Simulation summary

- Mn5GaS8 (F-43m): r2SCAN reflectance at a wavelength of 450 nm 28 %, reflectance at a wavelength of 550 nm 27 %, reflectance at a wavelength of 633 nm 20 %, reflectance at a wavelength of 650 nm 26 %
- Cu5Au (Cmmm): r2SCAN reflectance at a wavelength of 450 nm 55 %, reflectance at a wavelength of 550 nm 65 %, reflectance at a wavelength of 633 nm 70 %, reflectance at a wavelength of 650 nm 71 %
- ordered Hf0.75Ti0.25Fe (P4/mmm): r2SCAN reflectance at a wavelength of 450 nm 53 %, reflectance at a wavelength of 550 nm 52 %, reflectance at a wavelength of 633 nm 52 %, reflectance at a wavelength of 650 nm 52 %
- La2IrTe (R-3m): r2SCAN+rVV10 reflectance at a wavelength of 450 nm 45 %, reflectance at a wavelength of 550 nm 37 %, reflectance at a wavelength of 633 nm 38 %, reflectance at a wavelength of 650 nm 36 %
- TiWMnFe (F-43m): r2SCAN reflectance at a wavelength of 450 nm 57 %, reflectance at a wavelength of 550 nm 63 %, reflectance at a wavelength of 633 nm 61 %, reflectance at a wavelength of 650 nm 61 %
- FeCoAl2 (Pmma): r2SCAN reflectance at a wavelength of 450 nm 43 %, reflectance at a wavelength of 550 nm 51 %, reflectance at a wavelength of 633 nm 51 %, reflectance at a wavelength of 650 nm 50 %
- Ag3Au7Zn2 (P2/m): r2SCAN reflectance at a wavelength of 450 nm 58 %, reflectance at a wavelength of 550 nm 75 %, reflectance at a wavelength of 633 nm 83 %, reflectance at a wavelength of 650 nm 84 %
- NbCuSi2 (P4/nmm): r2SCAN reflectance at a wavelength of 450 nm 51 %, reflectance at a wavelength of 550 nm 54 %, reflectance at a wavelength of 633 nm 54 %, reflectance at a wavelength of 650 nm 53 %
- Ca4Ag2Au5 (P2/m): r2SCAN reflectance at a wavelength of 450 nm 52 %, reflectance at a wavelength of 550 nm 57 %, reflectance at a wavelength of 633 nm 56 %, reflectance at a wavelength of 650 nm 56 %
- Heusler YCu2In (Fm-3m): r2SCAN reflectance at a wavelength of 450 nm 43 %, reflectance at a wavelength of 550 nm 54 %, reflectance at a wavelength of 633 nm 48 %, reflectance at a wavelength of 650 nm 47 %
- Sr2AlSi2 (C2/m): r2SCAN reflectance at a wavelength of 450 nm 39 %, reflectance at a wavelength of 550 nm 40 %, reflectance at a wavelength of 633 nm 36 %, reflectance at a wavelength of 650 nm 35 %
- ThPtIn (P-62m): r2SCAN reflectance at a wavelength of 450 nm 51 %, reflectance at a wavelength of 550 nm 55 %, reflectance at a wavelength of 633 nm 55 %, reflectance at a wavelength of 650 nm 55 %